DFT results

Q: What does the study of a defect (r2SCAN, against HSE06's band edges, with one trapped carrier's self-interaction removed) give for a Li-on-Zn substitution in tetragonal Zn$_{3}$S$_{2}$F$_{2}$ [#119]?
A: The defect formation enthalpy at mid-gap E$_{F}$ under the growth conditions most favourable to the defect is 0.57 eV.

Task: estimate the HSE result for orthorhombic Ca$_{3}$Sb$_{2}$ [#62].
Answer: calculated bandgap 1.34 eV

Q: What does r²SCAN give for orthorhombic CaAu$_{12}$Pb$_{3}$Bi$_{2}$ [#44]?
A: The net magnetic moment μ is 0.00 Bohr magnetons per atom.

Task: estimate the Quantum ESPRESSO (PBE, equivalent core) result for the CH$_{2}$-bridged silicon dimer with H$_{3}$C (left) and H (right) terminations at +0.5% strain.
Answer: ΔE$_{B}$(Si 2p) of the right atom 0.47 eV

Task: estimate the r2SCAN+D4 result for rhombohedral ZnTeO$_{3}$ [#148].
Answer: ΔE$_{f}$ -1.32 eV/atom
Measurements on ZnTeO3 (Pbca) find a formation enthalpy of -717.4 kJ/mol (crystalline).

Q: What does VASP (PBEsol, Makov-Payne) give for Al$_{40}$In$_{8}$N$_{48}$:C at a strain of +1%?
A: The depth of the (+/−) charge transition level is 0.251 eV and the effective Hubbard U of the defect is 0.586 eV.

Task: estimate the r²SCAN result for tetragonal CaMn$_{4}$Al$_{8}$ [#139].
Answer: average volume per atom 15.8 A^3/atom

Q: What does VASP (PBEsol) give for indium-doped Si–5% Ge alloy grown at 700 °C with a dopant concentration of 10^15.4 cm⁻³ (remark: in holes, at the solubility limit)?
A: The doping limit in cm⁻³ (log10) is 16.31.

Q: What does r2SCAN, of the electrons alone give for orthorhombic KGe$_{2}$N$_{3}$ [#36]?
A: The n is 2.211 and the Δn is 0.113.

Task: estimate the r²SCAN result for orthorhombic AcScO$_{3}$ [#62].
Answer: average volume per atom 13.9 A^3/atom

Task: estimate the band alignment (HSE06, as a correction to r2SCAN+rVV10) result for the (111) surface of CsTlSnCl6 [F-43m] (against: GaAs).
Answer: ΔE$_{c}$ relative to GaAs (HSE06) -0.28 eV, HSE06 valence band offset (hole barrier) from GaAs 2.65 eV and lowest carrier injection barrier from GaAs calculated with the HSE06 hybrid functional -0.28 eV

Task: estimate the r²SCAN result for tetragonal LiMgTa$_{4}$O$_{12}$ [#109].
Answer: average volume per atom 11.5 A^3/atom

Q: What does r2SCAN+rVV10 give for scheelite SrWO$_{4}$?
A: The ΔE$_{f}$ is -2.92 eV/atom.
Experimentally, it has a formation enthalpy of -1635 kJ/mol, or -2.8243 eV/atom (298 K).

Task: estimate the r²SCAN result for tetragonal NpOSe [#129].
Answer: elongation of the Wulff shape 1, area fraction of the dominant facet family in the Wulff shape 63 %, Wulff-shape surface energy Σγ_hkl A$_{hkl}$/ΣA_hkl 0.59 J/m² and area fraction of {001} facets in the Wulff shape 63 %

Task: estimate the RPBE result for the (102) surface plane of tetragonal LiLaSb$_{2}$ [#129].
Answer: RPBE ΔE$_{ads}$(*N) 0.32 eV

Task: estimate the r2SCAN+rVV10 result for the (001) surface plane of orthorhombic Ba$_{2}$Ge$_{2}$H [#59].
Answer: WF 2.15 eV

Q: What does r²SCAN give for ZnPtV2O8 [Pmma]?
A: The net magnetic moment μ is 0.00 Bohr magnetons per atom.

Q: What does r2SCAN+rVV10 give for hexagonal NaC$_{3}$ [#194]?
A: The average volume per atom is 15.3 A^3/atom.

Task: estimate the HSE result for monoclinic TlAlS$_{2}$ [#12].
Answer: calculated smallest valence-to-conduction band separation at the same k-point 3.37 eV, mass density 4.43 g/cc and ΔE vs. competing phases 34 meV per atom

Q: What does HSE06 defect and phase energies in mass action give for Cd-doped GaSe (10^17.45 cm⁻³) grown at 750 °C with an anion share of 1?
A: The log10 concentration at the solubility limit (at./cm³) is 16.74 and the supersaturation Δμ is 0.266 eV.

Q: What does r²SCAN give for trigonal CsAlW$_{2}$O$_{8}$ [#164]?
A: The calculated bandgap is 5.21 eV.

Q: What does a learned potential, on slabs that it relaxed and DFT didn't give for Ca2IrGaC6 [P-6m2]?
A: The Wulff-averaged surface energy from slabs optimized by a machine learning interatomic potential without DFT relaxation is 1.06 J/m², the surface area share of the dominant form in the equilibrium morphology (slabs relaxed by ML potential, not DFT) is 57 %, the equilibrium crystal shape (ECS) flatness (slabs relaxed by ML potential, not DFT) is 3.91, the equilibrium morphology elongation (slabs optimised with an ML potential, not with DFT) is 1 and the Wulff shape sphericity (MLIP-relaxed slabs, no DFT relaxation) is 0.70.

Q: What does r²SCAN give for rhombohedral KLu$_{2}$AgS$_{4}$ [#160]?
A: The ΔE$_{f}$ is -1.82 eV/atom.

Task: estimate the DFT code (PBEsol+U) result for a hole in corundum Ga2O3 at strains of 0% and +3%.
Answer: self-trapping energy E$_{ST}$ 1.19 eV, activation barrier for site-to-site hopping 0.586 eV and optical depth (E$_{opt}$) 3.13 eV

Task: estimate the HSE result for orthorhombic NaSnF$_{3}$ [#62].
Answer: calculated smallest valence-to-conduction band separation at the same k-point 4.98 eV

Task: estimate the r2SCAN+rVV10 result for trigonal PbMg$_{2}$I$_{6}$ [#164].
Answer: ΔE$_{f}$ -1.04 eV/atom

Q: What does HSE06, with the vacuum from r2SCAN+rVV10 give for the (0001) surface of SrCd2Br6 [R-3] (against: CdTe)?
A: The ionization energy (HSE06) is 8.01 eV and the E$_{vac}$ − E$_{C}$ (HSE06) is 3.81 eV.

Task: estimate the GGA-PBE result for the (001) surface plane of tetragonal Pt$_{2}$Cu [#139].
Answer: surface energy σ 1.78 J/m²

Q: What does r²SCAN give for cubic LuOF [#216]?
A: The average volume per atom is 12.3 A^3/atom.

Q: What does r²SCAN give for monoclinic AuO [#12]?
A: The average volume per atom is 15.9 A^3/atom.

Q: What does r²SCAN give for tetragonal La$_{2}$Cu$_{2}$Pb [#127]?
A: The ΔE$_{f}$ is -0.40 eV/atom.

Task: estimate the r2SCAN+rVV10 result for monoclinic BiHgZnO$_{3}$ [#10].
Answer: average volume per atom 16.3 A^3/atom